Task: estimate the LAK on r2SCAN geometries result for an O atom (bonded to 3 Ga; 2.66 Å from the defect) at interstitial H (charge -1; as a hydroxyl; nearest metals Ga at 2.4 Å, Ga at 2.4 Å, Ga at 2.5 Å, Ga at 2.8 Å and Ga at 3.2 Å) in Ga2O3 with an amorphous structure (remark: such values missed their lab check; a learned potential made the glass; metals trap two of the electrons, and in HSE06 such forms are almost never as stable as charge +1; includes a lasting rearrangement of the glass).
Answer: quadrupole coupling C_Q of ¹⁷O 6.03 MHz

Task: estimate the r2SCAN-D4//ωB97X-D3(BJ) result for gaseous SbCl2(NHMe) (name: dichloro(methylamido)antimony) (remark: not checked against measurements; the ion is at best metastable).
Answer: adiabatic ionization energy 8.43 eV

Q: What does r2SCAN+rVV10 give for MoF6 adsorbed on a full inhibitor layer of bis(dimethylamino)dimethylsilane (bound by SiMe2(NMe2)2 + H* → SiC4H12N* + C2H7N; 2.1 per nm²) on a-SiO2 (4.1 OH/nm²) (1.45 nm² supercell) (remark: one patch of a glass that a learned potential made; the slab has a lower form)?
A: The shortest distance from the molecule's F to the surface's Si is 3.17 Å, the height of the precursor's Mo above the undisturbed layer's top heavy atom is 0.1 Å and the net Bader charge of the adsorbed molecule is -0.39 e.

Q: What does PBE0-D3(BJ)//ωB97X-D3(BJ) give for the gas-phase DEA reaction SbOCl + e⁻ → SbO⁻ + Cl (remark: not checked against measurements)?
A: The thermochemical threshold energy at 0 K is 1.83 eV.

Task: estimate the r2SCAN+rVV10 result for a free-standing (001) film of 4 cation layers cut from polar orthorhombic (Pca21) HfO2 (polar axis c, with 1 × (OH⁻ added on the positive face and H⁺ added on the negative face) per 26 Å² cell) (remark: not checked against measurements; sensitive to the arrangement of H; the k-mesh can miss a band edge).
Answer: electron affinity (from the bulk band edge, polarization's positive face) 2.00 eV and electron affinity (from the bulk band edge, polarization's negative face) 2.02 eV

Q: What does HSE06 give for amorphous indium zinc oxide (In:Zn = 2:1 in atomic ratio) with interstitial chlorine (at a site where it is a chloride anion at net charge -1, Cl bound to neighboring Zn at 2.43 Å and In at 2.55 Å, electron chemical potential at the CBM, μ_Cl = ½μ(Cl2)) (remark: a learned potential made the glass; not checked against measurements; one site in one model)?
A: The formation energy (charge -1) is -0.30 eV.

Task: estimate the optB88-vdW//rev-vdW-DF2 result for cleavage of hydrogen from surface-bound SiH2, with SiH and H both staying adsorbed, on NiSi2(111) terminated by silicon (remark: the same calculation in rev-vdW-DF2 missed its lab check).
Answer: activation barrier from the adsorbed reactant 0.42 eV

Task: estimate the HSE06 result for interstitial B in BN [F-43m] (charge 0, spin 1/2, about C2v symmetry, nucleus: B with 4 N at 1.52 to 1.57 Å, 4.51 Å from the atom with the most spin, mean of 4 alike) (remark: in a test radical the isotropic part was over 25% off the all-electron value).
Answer: isotropic ¹¹B hyperfine coupling a 5.22 MHz and axial ¹¹B hyperfine coupling b (A∥ = a + 2b) 0.69 MHz